First-principles data

TaPd (P4/nmm, tetragonal), (100) facet, 6.6 Å thick layer by MS1 -> density of electronic states g(E) within roughly 0.2 eV on either side of the Fermi level 1.231 states/eV per atom
LaO, slab cut parallel to the (110) plane, ~10 Å thick by HSE06 -> density of electronic states g(E) within roughly 0.2 eV on either side of the Fermi level 0.501 states/eV per atom
AuCu3-type UIr3, (111) facet, 9.2 Å thick layer by PBEsol -> density of electronic states g(E) within roughly 0.2 eV on either side of the Fermi level 1.332 states/eV per atom
Mg4Pt2Ga3, slab cut parallel to the (100) plane, ~14 Å thick, indexed on the ordered crystal's axes, outermost Mg replaced by In by r²SCAN -> density of electronic states g(E) within roughly 0.2 eV on either side of the Fermi level 0.256 states/eV per atom